Simulation summary

r2SCAN+D3(BJ) run on 1T-HfTe2, Cd(Hf) center, substituted fraction x = 1/9 finished: density of states within about 0.4 eV of the Fermi level = 0.276 states/eV per atom
HSE06 run on Ta2AlC MAX phase (P63/mmc), N substituting for C, 1 in 8 finished: density of states within about 0.4 eV of the Fermi level = 0.265 states/eV per atom
r2SCAN run on tetragonal Al1 Co2 Fe2 Ga1 Mn2 (P-4m2, #115) (remark: doubtful: it relaxed to a cell whose proportions differ from the given one's by over 8%) finished: density of states within about 0.4 eV of the Fermi level = 0.743 states/eV per atom, spin polarisation near the Fermi level = -37.42 %, largest spin moment on one atom = 3.209 μB
r2SCAN run on monoclinic Ag1 Al6 Ni1 Ru2 (C2, #5), Si(Al) center (site 4 of 6), substituted fraction x = 1/18 finished: density of states within about 0.4 eV of the Fermi level = 0.258 states/eV per atom
PBEsol run on hexagonal C1 Ga1 Hf2 (P63/mmc, #194), In(Ga) center, substituted fraction x = 1/8 finished: density of states within about 0.4 eV of the Fermi level = 0.312 states/eV per atom
HSE12s run on cubic As1 Cu3 S4 (P-43m, #215), As-site vanadium, substituted fraction x = 1/4 (remark: doubtful: the average over energy may be far from the value at the Fermi level itself, and can even change the other way) finished: density of states within about 0.4 eV of the Fermi level = 0.010 states/eV per atom
rSCAN run on orthorhombic Ir1 Si1 Ta1 (Pnma, #62) finished: density of states within about 0.4 eV of the Fermi level = 0.302 states/eV per atom
HSE06 run on NaCl-type ScS, Na substituting for Sc, 1 in 16 finished: density of states within about 0.4 eV of the Fermi level = 0.406 states/eV per atom